First-principles data

1. Cs₂I₄RbTl (P2/m): r²SCAN shifted to the HSE06 gap + SOC refractive index at 589 nm (at 36° from c) 1.91, refractive index at 589 nm (at 17° from a) 1.92, refractive index at 589 nm (along b) 1.93
2. AlCsHP (P6₃mc): r2SCAN distance to the next valence band 0.01 eV
3. C8H9NO6 (Pc): HSE06 computed band gap 5.10 eV
4. AuPtZr (Cmcm): r2SCAN plasma frequency 4.55 eV, rms Fermi velocity 6.63 ×10⁵ m/s, resistivity times mean free path 16.4 ×10⁻¹⁶ Ω m², lowest plasma frequency 4.33 eV, highest plasma frequency 4.75 eV, resistivity times mean free path along best axis 15.3 ×10⁻¹⁶ Ω m²
5. Al₂LaRh₂ (I4/mmm): r2SCAN volume 18.8 Å³/atom
6. Ga₂MgNi (Cmcm): r2SCAN bulk modulus 95 GPa
7. Ti5Fe3 (P4/mmm): r2SCAN unscreened plasma energy of free electrons 3.41 eV, least unscreened plasma energy over polarisations 2.35 eV, lowest plasmon 10.06 eV, sunlight absorbed by an opaque piece 42 %, daylight through a 10 nm film 13 %, width of hyperbolic range 0.00 eV
8. BaBi₃ (C2/m): r²SCAN+rVV10 field gradient Vzz (Ba) 2.16 ×10²¹ V/m², field gradient's asymmetry (Ba) 0.88, quadrupole coupling size (Ba) 12.3 MHz, highest NQR line (Ba) 6.91 MHz
9. Sr3Ge2As4 (C2/c): r²SCAN+rVV10 distance to the next valence band 0.29 eV
10. Ag₂Ga₃Zn₆ (P1̄): r2SCAN absorption of a small sphere in water (400 to 700 nm) 7.1 μm²/μm³, absorption of a small sphere in water (700 to 1350 nm) 1.9 μm²/μm³
11. F₄V (I4/mmm): r²SCAN+U+rVV10 largest spin moment within a sphere 0.76 μB
12. Au₃PdY₂ (Pmm2): r2SCAN mean Bader charge (Y) 1.83 e, mean Bader charge (Pd) -0.84 e, mean Bader charge (Au) -0.94 e